Simulation summary

At the r2SCAN on HSE06 geometries level, Rh_Hf in monoclinic hafnium oxide (charge -2, spin 1/2, about C1 symmetry, nucleus: O with 3 Hf at 2.08 to 2.14 Å, 2.54 Å from the atom with the most spin) (remark: in a test radical the isotropic part was over 25% off the all-electron value) shows an isotropic ¹⁷O hyperfine coupling a of -40.7 MHz and an axial ¹⁷O hyperfine coupling b (A∥ = a + 2b) of -5.04 MHz.